Computed values

1. rhombohedral Ga5P3AsSb (R3m): r²SCAN0 computed band gap 1.41 eV
2. orthorhombic K3RbCl4F4 (Amm2): PET-MAD-S 1.6 (machine-learned potential) vt (polycrystal) 1.873 km/s, Debye temperature (elastic) 221.1 K